Crystal  Symmetry  Case  Method  Formation energy E_f [eV]
orthorhombic Ti4La3O12  Amm2, #38  neutral O-site vacancy (site 4 of 5), 38-atom cell, from the pure elements  r²SCAN+D3(BJ)  6.6
trigonal TiHf4S10  P-3m1, #164  neutral S-site vacancy (site 1 of 5), 45-atom cell, from the pure elements  MACE-MPA-0+D3(BJ) (machine-learned potential)  3.6